Simulation summary

[a mean-field microkinetic model on rev-vdW-DF2 (worse than guessing on published processes)] thermal ALD of NiSi on Ni/Si-terminated NiSi(111) from NiCp(NO), then SiHCl3, then H2, doses: 10 Pa for 2 s then 100 Pa for 10 s then 100 Pa for 10 s, with 5 s purges (remark: this model missed its lab check; the model has no sink for the precursor's carbon, so any that stays limits growth; saturation is unsure, as dense layers rebuild the surface; self-limited growth, off the film's composition, with solid C favoured): net Ni atom uptake per ALD cycle at 300 °C = 0.87 atoms/nm², net Si atom uptake per ALD cycle at 300 °C = 0.00 atoms/nm², net Ni atom uptake per ALD cycle at 400 °C = 2.4 atoms/nm², net Si atom uptake per ALD cycle at 400 °C = 0.00 atoms/nm²